Calculated properties

| formula | space group | system | theory | remark | result |
|---|---|---|---|---|---|
| gaseous PtF(acac)⁺ | - | doublet, cation of: (acetylacetonato)fluoroplatinum | ωB97X-D3(BJ) | - | Hirshfeld partial charge on platinum 0.79 e; Hirshfeld partial charge on fluorine -0.21 e; Hirshfeld charge of the acetylacetonate ligand 0.42 e; spin population (Hirshfeld) of the platinum atom 0.60; spin population (Hirshfeld) of the fluorine atom 0.18; acetylacetonato ligand Hirshfeld spin population 0.22 |
| OH-terminated α-cristobalite SiO₂(101) bearing 4.9 single Si–OH groups per square nanometer | - | Sb atom (in C8H23OSb2Si2; bonded to O and Sb, and to O of the surface) of the adsorbed product of the step O-Sb(OEt)2* + Sb(SiMe3)3 → O-Sb(OEt)(Sb(SiMe3)2)* + SiMe3(OEt) (earlier: Sb(OEt)3 binds at O-H and loses OEt as EtOH), adsorbate coverage of 0.61 per nm² | PBEsol ΔSCF on r²SCAN+rVV10 geometries | its lab check passed, but had no case like this; its calibration, in a metal, may not carry over; the product may have lower forms; less sure, as electrons probably drifted into a level that the hole pulls down | Sb 3d5/2 core ionization energy (relative to the vacuum level of the surface with no adsorbate, calibrated using one experimental peak) 535.43 eV |
| fluorine substituting for oxygen in amorphous indium zinc oxide with In:Zn = 1:2 | - | on a host O site, original nearest neighbours Zn (2.02 Å), Zn (2.04 Å), In (2.09 Å) and In (2.16 Å) | HSE06 (relaxed in HSE06) | a learned potential made the glass; not checked against measurements; one site in one model | Fermi level, counted upwards from the conduction band minimum, at which the ion takes two electrons and parts into a neutral O vacancy and a distant ion (charge +1) 0.69 eV |
| SiHI₂ adsorbate on a C54-type TiSi₂(111) slab with Si termination and 1.7 preadsorbed C₆H₆ per nm² | - | A = 1.82 nm² | rev-vdW-DF2 | this method missed its lab check on clean surfaces; the clean surface's cell may differ in width | weakening of adsorption relative to the clean surface (positive if weaker) -0.27 eV |
| anatase titania | - | N substituting for O, net magnetization 1 μB (q = 0), 0 μB (q = -1) | r2SCAN | one charge is never the lowest (negative U); the host also self-traps holes; such energies were too low in their lab check | photon energy of vertical emission on hole capture at charge -1, if radiative 0.07 eV; E_abs for hole photoemission to the valence band from q = 0 (vertical) 2.02 eV |
| InGaZnO4 | P2/m | Zn on Ga's site next to a vacancy of O, Ga and Zn ordered in rows, charge 0, spin 1/2, on the O site with 2 Ga and 2 Zn at a mean 1.99 Å, about Cs symmetry, nucleus: Ga with 5 O at 1.86 to 2.17 Å, 3.35 Å from the atom with the most spin, mean of 2 alike | PBEsol on HSE06 geometries | this charge is never the stable one | ⁶⁹Ga quadrupole coupling constant 9.03 MHz; integrated spin magnetization in the atom's Voronoi volume 0.003 electrons |
| Ga₂O₃ with an amorphous structure | - | O atom (bonded to 3 Ga; 3.43 Å from the defect) at an O vacancy with one H 2.6 Å away (charge -1; as H on metal; the missing O was bonded to 4 Ga; the metals nearest to the vacant site are Ga at 1.5 Å, Ga at 1.8 Å, Ga at 2.3 Å, Ga at 2.3 Å and Ga at 3.3 Å) | LAK on r²SCAN geometries | such values missed their lab check; a learned potential made the glass; metals trap two of the electrons | ¹⁷O QCC (C_Q) 5.26 MHz |
| amorphous In-Zn mixed oxide with a molar In-to-Zn ratio of 1:5 | - | Zn atom (bonded to 4 O; 2.77 Å from the defect) at an O vacancy holding two H (charge +2; as one H on metal and a hydroxyl; the missing O was bonded to 4 Zn; nearest metals Zn at 1.9 Å, Zn at 2.0 Å, Zn at 2.2 Å, Zn at 2.4 Å and Zn at 2.7 Å) | HSE06 on r²SCAN geometries | such values missed their lab check; a learned potential made the glass | ⁶⁷Zn quadrupole coupling C_Q (eQV_zz/h) 21.3 MHz |
| Rh | Fm-3m | solute Cu on the (111) surface, unreconstructed, with the B step (close-packed, with a triangular microfacet), on the vicinal (332) surface with terraces 12.3 Å wide, one Cu per 8.0 Å of step, with Cu as an adatom on the terrace, in an fcc hollow | PBEsol | converged only to about 0.04 eV | change in work function (Φ − Φ_clean) -0.27 eV |
| AlOs | #221 | anti-site disordering, long-range order parameter S = 0.00 (S = 1 fully ordered, S = 0 fully random), ferromagnetic starting moments | PBEsol | run without spin, though such a defect may be magnetic; the lattice partly rebuilt itself on relaxing; a cell changed shape, which a film might not allow; relaxed without spin | density of states at the Fermi level 0.59 states/(eV atom); per-atom energy increase over the pristine crystal 0.230 eV atom⁻¹ |
| a-InGaZnO (In:Ga:Zn = 2:2:1) | - | O atom (neighbours In at 2.02 Å (which has 5 O), In at 2.11 Å (6 O), In at 2.15 Å (6 O)), quenched sample no. 8, free of defects, convolved with a 1 eV broadening function, energies calibrated on the observed peak of ZnO | r²SCAN with a full core hole | such values missed their lab check; a learned potential made the glass | X-ray absorption onset E_onset at the O K edge (0.25 Mb criterion) 530.94 eV; center of gravity of the O K-edge absorption from 528 to 548 eV 538.06 eV; energy of the 1st of 3 peaks in the oxygen K-edge X-ray absorption spectrum 533.1 eV; energy of the 2nd of 3 peaks in the O K-edge XANES 537.8 eV; O K-edge XAS peak energy E_peak (3rd of 3) 544.3 eV |
| a-InGaZnO (In:Ga:Zn = 5:1:6) | - | hydroxyl's H at interstitial H (charge -1; with two electrons trapped on metals) | HSE06 on r²SCAN geometries | such values missed their lab check, which had only other elements; a learned potential made the glass; most sites may ionize in a larger cell; some sites aren't minima in HSE06; most sites include a lasting rearrangement of the glass; most sites are probably less stable than at charge +1 | ²H nuclear quadrupole coupling constant C_Q for H on O coordinated to 1 In and 1 Zn (mean absolute value, 8 sites) 0.249 MHz; ²H nuclear quadrupole coupling constant C_Q for H on O coordinated to 1 In and 2 Zn (mean absolute value, 7 sites) 0.251 MHz |
| SiHCl₃ on the Si-terminated PtSi(011) surface (axes b < a < c) with a precoverage of 5.1 F per nm² | - | A = 1.58 nm² | optB88-vdW//rev-vdW-DF2 | the same calculation in rev-vdW-DF2 missed its lab check on clean surfaces | ΔE_ads (negative for stable adsorption) -0.48 eV; weakening of adsorption relative to the clean surface (positive if weaker) 0.01 eV |
| hydroxylated α-Al2O3(0001), with 15.3 bridging OH per nm² | - | O atom (in C4H10AlO4; bonded to C and O; accepting an H bond from O) of the adsorbed product of the step O-AlMe(OiPr)* + O3 → O-Al(OiPr)(OOOMe)* (earlier: AlMe2(OiPr) monomer binds at O-H and loses Me as CH4), coverage 0.73 per nm² | PBEsol ΔSCF on r²SCAN+rVV10 geometries | not checked against measurements; the product may have lower forms; less sure, as electrons probably drifted into a level that the hole pulls down | ΔBE(O 1s) vs. O bonded to O in O₃(g) -4.09 eV |
| otherwise H-passivated (110) surface of Si | - | band of the antisymmetric deformation of SiH3 bonded to Ge (mixed with the antisymmetric deformation of SiH3 bonded to Si; 2 modes per cell) at the reacting site after the step Si2H6(g) → SiH3* + SiH3* (at two bonded surface atoms (bare Si and bare Ge)), simulation cell of 1.3 nm² | r²SCAN+rVV10 | the product may have lower forms | relative contribution of the named vibration to the band 54 % |
| fluorinated rutile SnO₂(110) slab with 9.3 surface F per nm² | - | reaction Sn(THF)* + 4 F* → Sn vacancy + SnF4(THF)(g) at a top Sn atom (originally bonded to 5 O and 1 F), cell area 1.29 nm² | r²SCAN+rVV10 | not checked against measurements; a state may be metastable; sensitive to the slab's thickness | desorption energy of the volatile etch product 4.18 eV |
| gas-phase ligand exchange MoCp2Cl2 + SiH3N(CH3)2 → Mo(N(CH3)2)Cp2Cl + SiH3Cl | - | - | ωB97M-V//ωB97X-D3(BJ) | not checked against measurements | enthalpy of reaction at 298 K 55.8 kJ/mol; ΔGr at 1 bar and 100 °C 68.5 kJ/mol; ΔGr at 1 bar and 200 °C 71.7 kJ/mol; ΔGr at 1 bar and 300 °C 74.9 kJ/mol; ΔGr at 1 bar and 400 °C 78.0 kJ/mol |
| oxygen vacancy with incorporated fluorine near the interface between amorphous HfO₂ and the amorphous SiO₂ beneath it | - | d_int = 2.7 Å (in a-HfO₂, from interface #1) | HISS | one site in one model; not checked against measurements | binding energy of F relative to a free F atom (positive if bound), charge state +1 before and after binding 6.81 eV; binding energy of F relative to a free F atom (positive if bound), charge state 0 before and after binding 6.35 eV |
| diffusion of the interstitial N along the Σ7 (321)[-111] symmetric tilt grain boundary in CsCl-type NiAl | - | - | r2SCAN | not checked against measurements | defect segregation energy with respect to bulk NiAl (negative = bound) -1.15 eV |
| hydroxylated monoclinic ZrO2(001), with 7.5 bridging OH per nm², after adsorbing 3.7 HF per nm² | - | 1.07 nm² cell | HSE06//r²SCAN+rVV10 | - | HOMO level of the slab's upper half relative to vacuum -8.21 eV; E_CBM − E_vac for the slab's top half -2.77 eV |
| a-InGaZnO (In:Ga:Zn = 4:2:3) | - | O atom (bonded to 2 In and 2 Zn; 3.19 Å from the defect) at an O vacancy holding one H (charge -1; as H on metal; the missing O was bonded to 2 In and 1 Ga; nearest metals In at 1.8 Å, In at 1.8 Å, Ga at 2.1 Å, In at 3.1 Å and Ga at 3.2 Å) | r2SCAN | not checked against measurements; a learned potential made the glass; it may ionize in a larger cell; metals trap two of the electrons, and in HSE06 such forms are almost never as stable as charge +1; without the cell's charged background, about 0.2 eV higher per unit of positive charge; with the core hole its sign may differ | initial-state oxygen 1s core-electron binding energy minus its mean value in the film without defects -0.30 eV; defect-induced initial-state shift in the O 1s binding energy of the same atom -0.15 eV |
| reaction of VOCl₃ with Si₂Cl₆ to form VO(SiCl₃)Cl₂ and SiCl₄ in the gas phase | - | - | transition-state theory with Eckart tunneling on PW6B95-D3(BJ)//ωB97X-D3(BJ) | not checked against measurements | log10 k_HPL at 100 °C (k in cm³/molecule/s) -43.7; log10 k_HPL at 200 °C (k in cm³/molecule/s) -37.8; log10 k_HPL at 300 °C (k in cm³/molecule/s) -33.9; log10 k_HPL at 400 °C (k in cm³/molecule/s) -31.1 |
| amorphous In-Ga mixed oxide with a molar In-to-Ga ratio of 1:2 | - | O atom (bonded to 2 In and 1 Ga; 3.81 Å from the defect) at interstitial H (charge -1; as a hydroxyl; nearest metals Ga at 2.5 Å, In at 2.7 Å, Ga at 2.8 Å, Ga at 3.0 Å and In at 3.1 Å) | r2SCAN | such values missed their lab check; a learned potential made the glass; metals trap two of the electrons, and in HSE06 such forms are almost never as stable as charge +1 | ¹⁷O QCC (C_Q) 5.32 MHz; EFG asymmetry parameter η 0.12 |
| amorphous In-Ga-Zn oxide (In:Ga:Zn = 3:2:1) | - | O atom (bonded to 4 In; 2.54 Å from the defect) at an O vacancy (charge +2; the missing O was bonded to 4 In; nearest metals In at 2.3 Å, In at 2.5 Å, In at 2.6 Å, In at 2.9 Å and In at 3.2 Å) | r2SCAN | such values missed their lab check; a learned potential made the glass | ¹⁷O QCC (C_Q) -1.17 MHz; EFG asymmetry parameter η 0.41 |